Calculated properties

Task: estimate the vdW-DF-cx result for CaLaNi2Si4 (space group Amm2) (at 6 GPa).
Answer: electronic density of states near the Fermi level (within about 0.2 eV) 0.412 states/eV per atom

Task: estimate the HSE06 result for FeGa (space group Pm-3m).
Answer: electronic density of states near the Fermi level (within about 0.2 eV) 0.652 states/eV per atom and spin polarisation of the electronic states near the Fermi level -63.08 %

Task: estimate the OFR2 result for BaCu4As2 (space group Cmmm) (under an applied pressure of 20 GPa).
Answer: electronic density of states near the Fermi level (within about 0.2 eV) 0.340 states/eV per atom

Q: What does HSE06 give for HfMo2O (space group Cmmm)?
A: The electronic density of states near the Fermi level (within about 0.2 eV) is 0.488 states/eV per atom and the mean Fermi speed is 4.861 10⁵ m/s.

Q: What does HSE12 give for Ti2AlCu (space group P4/mmm) (on the lattice of Ti2AlAg)?
A: The electronic density of states near the Fermi level (within about 0.2 eV) is 0.403 states/eV per atom, the spin polarisation of the electronic states near the Fermi level is 19.09 % and the largest on-site spin moment is 0.904 μB.

Q: What does AM05 give for VZn3 (space group Fm-3m)?
A: The electronic density of states near the Fermi level (within about 0.2 eV) is 0.763 states/eV per atom, the mean Fermi speed is 2.967 10⁵ m/s and the spin polarisation of the electronic states near the Fermi level is 62.45 %.

Q: What does AM05 give for Pt2CuIn (space group I4/mmm)?
A: The electronic density of states near the Fermi level (within about 0.2 eV) is 0.278 states/eV per atom and the mean Fermi speed is 9.547 10⁵ m/s.

Q: What does rSCAN give for Sc2SbTe (space group P-6m2) (on the lattice of Sc2SbSe)?
A: The electronic density of states near the Fermi level (within about 0.2 eV) is 0.452 states/eV per atom and the mean Fermi speed is 4.761 10⁵ m/s.